Simulation summary

Crystal & System & Theory & Remark & Result \\
\hline
hydroxylated m-HfO$_2$($\bar{1}$11) with terminal and bridging OH coverages of 2.3 and 2.3 nm⁻² & Al atom (in C2H6Al; bonded to 2 C, and to 2 O of the surface) of the adsorbed product of the step O-H* + AlMe3 → O-AlMe2* + CH4, adsorption density 0.76 nm⁻² & HSE06 ΔSCF on r2SCAN+rVV10 geometries & not checked against measurements; the product may have lower forms & E$_B$(Al 2p3/2) − E$_B$(Al 2p3/2, Al bonded to 3 C in gaseous AlMe3) -1.26 eV \\
F/AlN(0001) at θ = 0.75 F per surface Al & surface Al atom (bonded to 3 N; 1.8 Å below the adsorbate-free surface's top heavy atom; one of 2 alike) beside intact adsorbed aniline, adsorption density 1.00 nm⁻² & r2SCAN ΔSCF on r2SCAN+rVV10 geometries & its lab check passed, but had no case like this; the slab has an unscreened polarization field; the slab's own field lowers the top's lines by roughly 0.55 eV against the substrate's; a bond of the surface opens & Al 2p3/2 BE shift from the substrate signal 0.56 eV; Al 2p3/2 initial-state shift vs. the substrate line 0.62 eV \\